Q: What does r2SCAN+rVV10 give for the reaction Y-O-H* + AlMe3 → Y-O-AlMe2* + CH4 (next cycle's ligand exchange; following O-H* + YCp3 → O-Y(C5H5)2* + CpH and then O-Y(C5H5)2* + H2O → O-Y(C5H5)(OH)* + CpH and then O-Y(C5H5)(OH)* + H2O → O-Y(OH)2* + CpH; the grafted Y is bonded to three O and one OH of the surface) on α-cristobalite SiO<sub>2</sub>(101) slab with 4.9 single Si–OH groups per square nanometer of surface (cell area 1.63 nm²) (remark: a surface group had already gained or lost an atom, unlike in the equation; the starting fragment isn't quite the equation's)?
A: The theoretical gap between the highest occupied and lowest unoccupied levels of the unreacted thin slab (surface states included) is 5.63 eV, the theoretical thin-slab band gap including surface states at the transition state is 5.03 eV and the theoretical electronic gap of the thin slab model with its surface states following the reaction and release of any volatile product is 4.18 eV.